Computed values

When the aqueous cleavage of the Si-O bond of Si(OH)3-OAl(OH)3⁻ (a cluster model of a silicate of Al) by acid hydrolysis with H3O⁺ (3 further explicit waters, etchant at 1 mol/L, associative path) is calculated with PBE0-D3(BJ)/SMD//B3LYP-D4 (remark: this method missed its lab check; includes the metal's uptake of water; the metal may hold too few waters; forms with a further bridge, which can be much lower, were left out), the free energy ΔG of the reaction intermediate referenced to infinitely separated reactants (adduct, 25 °C) is 46.0 kJ mol⁻¹, the Gibbs free energy of TS2 (Si–O bond cleavage with 2 H transfers) relative to the separated reactants at 25 °C is 56.1 kJ mol⁻¹ and the ΔGPC relative to isolated reactants (T = 25 °C) is -0.2 kJ mol⁻¹.